Computed values

an antiparallel bilayer of CdI2-type ZnBr2 on PtSe2 in AbC BaC stacking (sites lettered from the bottom, anions in capitals, strained to a common lattice) was studied in LDA (remark: not checked against measurements), where its stacking energy with respect to AbC AcB equals -5.16 meV per unit cell, its vdW gap d_vdW (atomic plane to atomic plane) equals 3.055 Å, its potential step (top vacuum minus bottom vacuum) equals 167.8 mV, its rigid-layer shear mode frequency equals 14.4 cm-1 and its rigid-layer compressional mode frequency equals 27.5 cm-1.

Within HSE06-D3(BJ) on r²SCAN+rVV10 geometries, the SnSSe/ZrSe₂ heterobilayer (SnSSe on top, ordered S-Sn-Se from the bottom) at the midpoint between the AbC AcB and AbC BaC stackings (sites labeled bottom to top, uppercase for anions and lowercase for cations, strained to the same lattice parameter) (remark: not checked against measurements; sensitive to the layer spacing, which this method didn't relax) is found to have a stacking energy with respect to AbC AcB of 31.57 meV per unit cell.

an antiparallel bilayer of CdI2-type ZnBr2 on ZrSe2 with its upper layer shifted 7/12 of the cell's long diagonal from AbC CbA stacking (heterostructure strained to a common lattice, labels start at the bottom plane, capital letters mark anions, AbC AcB stacking sits at 1/3) was studied in r²SCAN+rVV10 (remark: not checked against measurements), where its stacking energy with respect to AbC AcB equals 14.48 meV per unit cell, its vdW gap d_vdW (atomic plane to atomic plane) equals 3.308 Å and its potential step (top vacuum minus bottom vacuum) equals 70.3 mV.

monolayer ZrSSe on monolayer SnS₂, Se-Zr-S from the bottom, in AbC CbA stacking (sites labeled bottom to top, uppercase for anions and lowercase for cations, strained to the same lattice parameter) was studied in rev-vdW-DF2 (remark: not checked against measurements; sensitive to the choice of valence shells), where its stacking energy with respect to AbC AcB equals 69.45 meV per unit cell and its vdW gap d_vdW (atomic plane to atomic plane) equals 3.617 Å.

Within HSE06-D3(BJ) on r²SCAN+rVV10 geometries, HfSSe stacked AbC BaC on a ZrS₂ layer, its Se side down and S side up (Se-Hf-S) (sites labeled bottom to top, uppercase for anions and lowercase for cations, strained to the same lattice parameter) (remark: not checked against measurements; sensitive to the layer spacing, which this method didn't relax) is found to have a stacking energy with respect to AbC AcB of 4.93 meV per unit cell.

Within r²SCAN+rVV10, a bilayer of BiTeCl (Te-Bi-Cl from the bottom) in AbC CbA stacking (site order: bottom to top, uppercase = anion) (remark: not checked against measurements) is found to have a stacking energy with respect to AbC AcB of 81.86 meV per unit cell, a vdW gap d_vdW (atomic plane to atomic plane) of 3.887 Å and a potential step (top vacuum minus bottom vacuum) of -1966.8 mV.

Within r²SCAN+rVV10, a bilayer of HfSSe (S-Hf-Se from the bottom) in AbC BaC stacking (site order: bottom to top, uppercase = anion) (remark: not checked against measurements) is found to have a stacking energy with respect to AbC AcB of -2.88 meV per unit cell, a potential step (top vacuum minus bottom vacuum) of -132.2 mV and an interlayer electron transfer (bottom to top) of 0.80 ×10¹² cm⁻².

Within r²SCAN+rVV10, the PtSSe/PtSe₂ heterobilayer, PtSSe top layer (Se-Pt-S from below) offset by 7/12 of the cell's long diagonal from AbC CbA stacking (heterostructure strained to a common lattice, labels start at the bottom plane, capital letters mark anions, AbC AcB stacking sits at 1/3) (remark: not checked against measurements) is found to have a stacking energy with respect to AbC AcB of 12.12 meV per unit cell, a vdW gap d_vdW (atomic plane to atomic plane) of 3.112 Å and a potential step (top vacuum minus bottom vacuum) of -759.6 mV.

an AP-stacked CdI₂-type ZnCl₂-on-PtS₂ bilayer in the AbC BaC registry (sites labeled bottom to top, uppercase for anions and lowercase for cations, strained to the same lattice parameter) was studied in HSE06-D3(BJ) on r²SCAN+rVV10 geometries (remark: not checked against measurements; sensitive to the layer spacing, which this method didn't relax), where its stacking energy with respect to AbC AcB equals 2.15 meV per unit cell.

an antiparallel bilayer of CdCl2 on ZrSe2 with its upper layer shifted 7/12 of the cell's long diagonal from AbC CbA stacking (heterostructure strained to a common lattice, labels start at the bottom plane, capital letters mark anions, AbC AcB stacking sits at 1/3) was studied in r²SCAN+rVV10 (remark: not checked against measurements), where its stacking energy with respect to AbC AcB equals 14.72 meV per unit cell, its vdW gap d_vdW (atomic plane to atomic plane) equals 3.189 Å and its potential step (top vacuum minus bottom vacuum) equals 47.2 mV.